* Ti2WMoCo8 (P3m1): optPBE-vdW average DOS within approximately ±0.4 eV of the Fermi level 1.495 states/eV per atom, spin polarization near EF -17.93 %, largest on-site spin moment 1.040 μB
* Ge5Si7C4 (No. 6), at 15 GPa: revTPSS average DOS within approximately ±0.4 eV of the Fermi level 0.114 states/eV per atom
* Ir3Ru3ZrHf2Sc3 (No. 44), -2.25% biaxial strain in the (010) plane, other dimensions held: DFT (PBEsol) average DOS within approximately ±0.4 eV of the Fermi level 0.308 states/eV per atom, E_strained − E_unstrained 24.97 meV per atom, half-trace of the in-plane stress tensor (compression negative) -11.51 GPa
* Pd5Cu3 (C2/m): DFT (PBEsol) average DOS within approximately ±0.4 eV of the Fermi level 1.255 states/eV per atom, energy difference ΔE with respect to the P4/mmm phase 85.34 meV per atom
* Fe5PdPt6 (Immm): DFT (PBEsol) average DOS within approximately ±0.4 eV of the Fermi level 0.827 states/eV per atom, spin polarization near EF -29.53 %, largest on-site spin moment 3.037 μB
* NbCo2 (P63/mmc), +1.6% biaxial strain in the (0001) plane, other dimensions held: HISS average DOS within approximately ±0.4 eV of the Fermi level 0.380 states/eV per atom, spin polarization near EF 12.14 %, largest on-site spin moment 2.131 μB
* Zr8Pt4Zn3Hg (Immm): r2SCAN meta-GGA average DOS within approximately ±0.4 eV of the Fermi level 0.881 states/eV per atom
* Ti-V-Cr compound TiV3Cr8 (No. 115): vdW-DF-C09 average DOS within approximately ±0.4 eV of the Fermi level 1.073 states/eV per atom
* palladium gold germanide (Pd12AuGe3) (No. 123): r2SCAN meta-GGA average DOS within approximately ±0.4 eV of the Fermi level 0.756 states/eV per atom
* Ni-Au-Cu-Sn compound Ni2Au3CuSn6 (No. 162): r2SCAN meta-GGA (remark: doubtful: the average over energy may be far from the value at the Fermi level itself, and can even change the other way) average DOS within approximately ±0.4 eV of the Fermi level 0.379 states/eV per atom
* V3Si5C8 (No. 156): DFT (PBEsol) average DOS within approximately ±0.4 eV of the Fermi level 0.442 states/eV per atom, largest on-site spin moment 0.188 μB
* lanthanum ruthenium nitride (LaRuN2) (No. 152): rSCAN average DOS within approximately ±0.4 eV of the Fermi level 0.591 states/eV per atom
* Ru-Ni-Cu-Al compound Ru2NiCuAl2 (No. 99), at 5 GPa: DFT (PBEsol) average DOS within approximately ±0.4 eV of the Fermi level 0.830 states/eV per atom
* lanthanum iridium bismuth oxide (LaIrBiO6) (No. 163), on the lattice of LaIrSbO6: MS-B86bl average DOS within approximately ±0.4 eV of the Fermi level 0.392 states/eV per atom, spin polarization near EF -46.00 %, largest on-site spin moment 0.644 μB
* Sn3Ge7C6 (No. 160): DFT (PBEsol) average DOS within approximately ±0.4 eV of the Fermi level 0.153 states/eV per atom
* Cu-In-Bi compound Cu4In3Bi (No. 15): HSE06 hybrid DFT average DOS within approximately ±0.4 eV of the Fermi level 0.297 states/eV per atom
* molybdenum indium gallium oxide (Mo2InGaO8) (No. 44), at 2.5 GPa: DFT (PBEsol) average DOS within approximately ±0.4 eV of the Fermi level 0.386 states/eV per atom, spin polarization near EF 36.28 %, largest on-site spin moment 0.938 μB
* SbB2N3 (No. 176): r2SCAN+SOC average DOS within approximately ±0.4 eV of the Fermi level 0.470 states/eV per atom
* C12H12Br2Cl2AuN2 (No. 2), +1.2% uniaxial strain along [100]: rVV10 average DOS within approximately ±0.4 eV of the Fermi level 0.091 states/eV per atom
* Au-In-Sn compound Au8InSn2 (No. 12): r2SCAN meta-GGA average DOS within approximately ±0.4 eV of the Fermi level 0.314 states/eV per atom
* TiZr3Sb2As2 (No. 156), P3m1 order with 20% unlike pairs: MS0 average DOS within approximately ±0.4 eV of the Fermi level 0.352 states/eV per atom
* iridium germanide (IrGe) (No. 62): r2SCAN meta-GGA average DOS within approximately ±0.4 eV of the Fermi level 0.486 states/eV per atom, Hill-averaged shear modulus GH 69.63 GPa, E_VRH 185.5 GPa, νH 0.332, longitudinal wave velocity of the polycrystalline aggregate 4.440 km s⁻¹, polycrystalline shear wave velocity 2.226 km s⁻¹
* W3NbS3Se5 (No. 156), at 1 GPa: OFR2 average DOS within approximately ±0.4 eV of the Fermi level 0.229 states/eV per atom
* hafnium tantalum aluminum carbide (Hf3TaAl2C2) (No. 164), P-3m1 order with 0% unlike pairs: DFT (PBEsol) average DOS within approximately ±0.4 eV of the Fermi level 0.335 states/eV per atom, relative energy vs. P3m1 ordering 14.46 meV per atom
* zinc copper aluminum oxide (ZnCuAl4O8) (No. 216): mBEEF average DOS within approximately ±0.4 eV of the Fermi level 0.223 states/eV per atom, spin polarization near EF -97.57 %, largest on-site spin moment 0.652 μB
* Ti-Ta compound TiTa2 (No. 194): DFT (PBEsol) average DOS within approximately ±0.4 eV of the Fermi level 1.550 states/eV per atom
* Ti2VMoS8 (Pmm2): DFT-LDA average DOS within approximately ±0.4 eV of the Fermi level 0.450 states/eV per atom
* In4Al3P5Bi2 (No. 160): v2-sregTM average DOS within approximately ±0.4 eV of the Fermi level 0.309 states/eV per atom
* Fe-Ni-Al compound FeNi5Al (No. 123): r2SCAN meta-GGA (remark: not the ground state) average DOS within approximately ±0.4 eV of the Fermi level 0.878 states/eV per atom, spin polarization near EF -23.67 %, largest on-site spin moment 3.266 μB
* Bi2GaMgPd8Mn4 (No. 12): HISS average DOS within approximately ±0.4 eV of the Fermi level 0.253 states/eV per atom, spin polarization near EF -6.10 %, largest on-site spin moment 4.582 μB
* beryllium copper lead selenide (BeCu2PbSe4) (No. 5): r2SCAN meta-GGA average DOS within approximately ±0.4 eV of the Fermi level 0.358 states/eV per atom, relative energy vs. I-42m ordering 5.020 meV per atom
* Ti10TaNb (C2/m), +1.2% biaxial strain in the (001) plane: HSE06 hybrid DFT average DOS within approximately ±0.4 eV of the Fermi level 1.052 states/eV per atom, E_strained − E_unstrained 1.706 meV per atom, half-trace of the in-plane stress tensor (compression negative) 1.306 GPa